Calculated properties

PBEsol gives BaAu2HfSe3S [P1] a ΔE_f of -0.99 eV/atom. vdW-DF gives Pb3HgS4 [P4/mmm] a stiffness matrix element C33 of 108.4 GPa, a stiffness matrix element C44 of 17.14 GPa, a Poisson's ratio (Hill) of 0.273, a longitudinal wave velocity of the polycrystalline aggregate of 3.362 km/s, an aggregate shear-wave velocity V_S of 1.880 km/s and a Debye temperature derived from elastic moduli of 205.8 K. r2SCAN predicts that Ga4AlAs2N3 [P1] has an electron effective mass m* of 0.12 m_e. OFR2 gives SrMgPd2Zn2 [P-3m1] a ΔE_f of -0.52 eV/atom. PBEsol gives CuInI₄ [I-4] a lowest optical-branch frequency at the BZ center (negative for an imaginary mode) of 32.82 cm-1. r²SCAN+SOC predicts that TaTiSi₄ [C2/m] (in the unit cell of ZrTiSi₄) has a theoretical band gap of 0.00 eV. optB86b-vdW predicts that Sn₄AsSbBr₂ [P2/m] has a V/N of 29.9 Å^3/atom. PET-OMat-S (machine-learned potential) predicts that SnSi₂Ge₃ [I-4m2] (remark: without LO-TO splitting) has an ω_max(Γ) of 371 cm-1. MACE-MPA-0 (machine-learned potential) gives Ti2VSi2 [P4/mbm] (+0.5% uniaxial strain along [110]) a strain energy E_s of 0.271 meV/atom and a stress along the uniaxial loading direction (positive for tension) of 1.166 GPa. HSEsol predicts that Ta3As [Pm-3n] has a DOS within ~0.2 eV of E_F of 0.305 states/eV per atom, a shear modulus (VRH average) of 104.5 GPa, a Young's modulus (Voigt–Reuss–Hill average) of 270.2 GPa, a stiffness matrix element C11 of 407.6 GPa, a stiffness matrix element C12 of 121.3 GPa and a stiffness matrix element C44 of 84.55 GPa. r²SCAN+rVV10 gives ScMoN₃ [Ama2] (biaxially strained by +1.5% in the (100) plane) a theoretical band gap of 0.97 eV. PBEsol gives MgZn₅S₃Se₃ [P3m1] a static k value of 9.1. HSE06 predicts that TiZrNi₂ [Amm2] (remark: doubtful: it includes the strain energy of another functional's geometry) has a ΔE_f of -0.38 eV/atom. HSE06 predicts that PdTl₂Cl₆ [Fm-3m] has an electron effective mass m* of 0.71 m_e. PBEsol+DMFT gives MoSiGe [P3₂12] (biaxially strained by -0.75% in the (0001) plane) a largest long-lived d-shell local moment in the paramagnetic state of 0.074 μ_B and a max. instantaneous d moment of 1.694 μ_B. MACE-MPA-0 (machine-learned potential) predicts that L12 Pt₃Ni [Pm-3m] has a V/N of 14.6 Å^3/atom. r2SCAN gives V₆WSn [Pm-3] (in the unit cell of V₆WGe) a bulk resistivity at room temperature of 55.9 μΩ·cm. HSE06 predicts that Mg₂TiGa [P4/mmm] has a DOS within ~0.2 eV of E_F of 0.427 states/eV per atom, a mean magnitude of the group velocity on the Fermi surface of 4.707 10⁵ m/s, a shear modulus (VRH average) of 51.40 GPa, a Young's modulus (Voigt–Reuss–Hill average) of 125.7 GPa, a stiffness matrix element C11 of 117.5 GPa and a stiffness matrix element C12 of 71.69 GPa. SevenNet-l3i5 (machine-learned potential) predicts that La₅P₄As [Immm] has a ΔE_f of -1.61 eV/atom. r²SCAN+rVV10 gives Ti2SSe2Te [P3m1] a density ρ of 4.975 g/cm^3, a mean distance to the closest neighbouring atom of 2.540 Å, a unit-cell parameter a of 3.563 Å, a cell length c of 12.55 Å and an avg. 1NN shell distance (Ti site) of 2.501 Å. DD-r²SCANH gives TiO₂ [P2₁/c] a theoretical band gap of 6.93 eV. As measured, TiO2 (phase not stated) has a band gap of 3.05 eV (at T above 800 K). HISS gives Cu₃AlS₄ [I-42m] (+2.25% strain applied along the [001] axis) a theoretical band gap of 0.00 eV. OFR2 predicts that CuZn₂Ge [P6₃/mmc] has a V/N of 14.9 Å^3/atom. MVS gives LaRu2RhB2 [Cmmm] (on the lattice of YRu2RhB2) a DOS within ~0.2 eV of E_F of 0.451 states/eV per atom. PBEsol predicts that SrBe₂P₂ [I4/mmm] (remark: doubtful) has a mean high-frequency relative permittivity of 11.96, a lattice thermal conductivity (κ_xx + κ_yy + κ_zz)/3 at room temperature of 7.117 W/mK, a lattice contribution to the thermal conductivity normal to the c axis at room temperature of 8.057 W/mK, a κ_L,c(300 K) of 5.238 W/mK, a Tr(κ_L)/3 at room temperature with zero isotopic mass variance of 7.133 W/mK and a direction-averaged n(0) of 3.459. r2SCAN predicts that InGa2Al3As4Sb2 [Cm] has a unit-cell parameter a of 15.50 Å, a b-axis lattice constant of 4.167 Å, a cell length c of 9.956 Å, a density ρ of 4.716 g/cm^3, a mean distance to the closest neighbouring atom of 2.511 Å and a conventional unit cell angle β of 105.9 deg. PET-MAD-S 1.6 (machine-learned potential) predicts that In3Ga3N2P2As2 [P1] has a longitudinal wave velocity of the polycrystalline aggregate of 5.081 km/s, an aggregate shear-wave velocity V_S of 2.828 km/s and a Debye temperature derived from elastic moduli of 345.7 K. MACE-MPA-0 (machine-learned potential) predicts that MgCd₃SeS₃ [R3m] has a shear modulus (VRH average) of 14.68 GPa, a Young's modulus (Voigt–Reuss–Hill average) of 40.00 GPa, a largest normal-mode wavenumber at the simulation cell's Brillouin-zone center of 295.2 cm-1, a formation energy referenced to the P-43m phases of MgCd₃S₄ and MgCd₃Se₄ of 4.564 meV/atom, a Poisson's ratio (Hill) of 0.363 and a longitudinal wave velocity of the polycrystalline aggregate of 4.021 km/s. HSE06 gives NaBO2 [I-42d] a theoretical min. direct gap of 8.459 eV. rev-vdW-DF2 gives Sc₂HfTe₄ [Cmmm] a DOS within ~0.2 eV of E_F of 0.598 states/eV per atom. PBEsol gives LaY3Sc4Sb4 [I4mm] a V/N of 25.5 Å^3/atom. PBEsol gives KI₂ [C2/m] a density ρ of 3.503 g/cm^3, a mean distance to the closest neighbouring atom of 3.186 Å, a unit-cell parameter a of 6.972 Å, a b-axis lattice constant of 6.785 Å, a cell length c of 11.76 Å and a conventional unit cell angle β of 93.55 deg.